* germanium carbide in P-6m2, (11-20) slab, 8.0 Å slab: hybrid DFT (HSE06) work function 5.0 eV
* BaAg5Ga2 in Immm, (010) surface, 11.3 Å film: r2SCAN+D4 work function 3.6 eV
* NiAu4Cu5 intermetallic in P4/mmm, (110) slab, 7.9 Å slab: DFT (r2SCAN) work function 4.9 eV
* AuIn intermetallic in P6_3/mmc, (10-10) slab, 11.2 Å slab: hybrid DFT (HSE06) work function 4.0 eV
* Nb10C7 (niobium carbide) in C2/m, (110) slab, 9.7 Å slab: DFT (r2SCAN) work function 3.8 eV
* 1T-cobalt diselenide, sheet, 3-layer: r2SCAN+rVV10 work function 5.8 eV
* Y4CuIn intermetallic in P2_1/m, (001) slab, 8.4 Å slab: hybrid DFT (HSE06) work function 3.7 eV
* CuHg2BS4 in I-4, (100) slab, 8.2 Å slab: r2SCAN+rVV10 (remark: doubtful: a missing or small moment may come from starting with too little spin, or none) work function 5.5 eV
* InSe, (001) film, about 9 Å thick, with Al for the outermost In: rMS-RPBEl (remark: doubtful) work function 4.3 eV
* Ti2AgAl3 in Cmmm, (010) surface, 12.4 Å film: v2-sregTM work function 4.2 eV
* TiNb in Pm-3m, (110) surface, 9.1 Å film: DFT (LDA) work function 4.2 eV
* Rh3Ni2CuAl6 intermetallic in C2/m, (001) slab, 12.4 Å slab: DFT (r2SCAN) work function 4.8 eV